a collision-limit estimate on r2SCAN-D4//PBE0-D3(BJ) run on gas-phase reaction CdCl → Cd + Cl (remark: not checked against measurements) finished: upper bound on log10(k∞/s⁻¹) at 200 °C = -9.3, upper bound on log10(k∞/s⁻¹) at 300 °C = -5.2, upper bound on log10(k∞/s⁻¹) at 400 °C = -2.4
a collision-limit estimate on ωB97M-V//PBE0-D3(BJ) run on the gas-phase reaction AlMe2Et → AlMeEt + Me (remark: not checked against measurements) finished: upper bound on log10(k∞/s⁻¹) at 200 °C = -22.0, upper bound on log10(k∞/s⁻¹) at 300 °C = -15.1, upper bound on log10(k∞/s⁻¹) at 400 °C = -10.3